Calculated properties

Ba4BiI5 (space group Immm, #71); HSE12s; calculated band-gap energy: 1.78 eV
RhCoNi4Al6 (space group Pmm2, #25), neutral antisite Co on the Al sublattice (Co_Al) (next to 6 Al, 2 Co, 4 Ni and 2 Rh), 24-atom supercell, referenced to the pure elements; SevenNet-0 (machine-learned potential); energy of formation: 1.28 eV
Sc4RhPd2Ag (space group R-3m, #166); r²SCAN; ΔEf: -0.80 eV per atom
Rb2NaRhBr6, (10-10) slab, roughly 13 angstroms thick, using the ordered phase's crystallographic axes, outermost rubidium atoms replaced by thallium; LDA; electron affinity (EA): 4.63 eV
Ca2CuFeO3Se (space group P4/nmm, #129); r²SCAN; shear sound speed (polycrystalline): 3.297 km s⁻¹; θD from the mean sound velocity: 451.7 K
(001) GeTe2 surface (space group C2/c, #15), 20.1 Å thick layer; HSE06; calculated minimum vertical band gap: 1.049 eV
(100) AuSnAs surface (space group C2, #5), 10.0 Å thick layer; PBEsol+D3(BJ)+SOC (remark: doubtful: it includes the strain energy of another functional's geometry); specific surface energy: 0.71 J m⁻²
zinc-blende GaP (space group F-43m, #216), Cr incorporated on the Ga sublattice (Cr_Ga), 1-in-27 replacement; PET-OMat-S (machine-learned potential); substitutional energy: 1.49 eV
V2Al3 (space group P4/m, #83), In incorporated on the Al sublattice (In_Al) (next to 6 Al and 6 V), 1-in-18 replacement; LDA; density of states within about 0.4 eV of the Fermi energy: 0.749 states/eV per atom
(110) Fe2PtAu surface (space group P4/mmm, #123), 5.7 Å thick layer; rMS-RPBEl; workfunction: 4.72 eV
MnSbO4 (space group P2/c, #13); PBEsol; calculated density: 6.154 g/cm^3; ⟨dNN⟩: 1.973 angstrom; lattice parameter a: 4.591 angstrom; cell length b: 5.586 angstrom; c-axis lattice parameter: 5.064 angstrom; conventional-cell β: 90.86 deg
Ba2AuCu3As4 (space group C222, #21); PBEsol; density of states within about 0.4 eV of the Fermi energy: 0.356 states/eV per atom
ZrTiSi2O8 (space group Cm, #8), Hf incorporated on the Ti sublattice (Hf_Ti), 1-in-4 replacement; HSE06; calculated widest band gap in the vicinity of the Fermi level: 4.761 eV; calculated ε(lowest unoccupied) − ε(highest occupied): 4.761 eV
AlTaO4 (space group P2_1, #4); PBEsol; calculated band-gap energy: 2.92 eV
Ba3SrCa2 (space group P4/mmm), (110) surface, 13.2 Å film; PBEsol; density of states within about 0.2 eV of the Fermi energy: 1.582 states/eV per atom
(101) Au2Sn surface (space group I4/mmm, #139), 6.8 Å thick layer; r²SCAN+SOC; workfunction: 4.49 eV